DFT results

| crystal | symmetry | functional | remark | result |
|---|---|---|---|---|
| tetragonal PdCaBN | P4/nmm | HSE06 with spin–orbit coupling | - | undoped carriers of each sign (300 K) 1.8e+19 per cm³; undoped carriers of each sign (600 K) 6.1e+19 per cm³; undoped carriers of each sign (900 K) 1.3e+20 per cm³ |
| monoclinic barium antimonide (BaSb₂) | P2₁/m | r2SCAN with spin–orbit coupling | The undoped crystal's own electrons and holes change the coefficient by 10 μV/K or more up to 10²⁰ per cm³ at 300 K, up to 10²⁰ at 600 K and up to 10²⁰ at 900 K, and the second set's often at heavier doping and lower temperature too. Those values, of which some even have their sign reversed, hang on the overlap, and on giving electrons and holes the same relaxation time. r2SCAN can close a real gap. HSE06 gives these bands no gap | undoped carriers of each sign (300 K) 5.6e+19 per cm³; undoped carriers of each sign (600 K) 9.5e+19 per cm³; undoped carriers of each sign (900 K) 1.6e+20 per cm³ |
| tetragonal Ba₄KSb₃O | I4/mcm | HSE06 with spin–orbit coupling | - | undoped carriers of each sign (900 K) 3.7e+16 per cm³ |
| rhombohedral In₂SeS | R3m | r2SCAN with spin–orbit coupling | The undoped crystal's own electrons and holes change the coefficient by 10 μV/K or more up to 10¹⁸ per cm³ at 300 K, up to 10¹⁹ at 600 K and up to 10²⁰ at 900 K, and the second set's often at heavier doping and lower temperature too. Those values, of which some even have their sign reversed, hang on the gap, and on giving electrons and holes the same relaxation time. r2SCAN usually makes a gap too narrow. HSE06 gives these bands a gap of 0.49 eV | undoped carriers of each sign (300 K) 1.1e+17 per cm³; undoped carriers of each sign (600 K) 4.6e+18 per cm³; undoped carriers of each sign (900 K) 2.2e+19 per cm³ |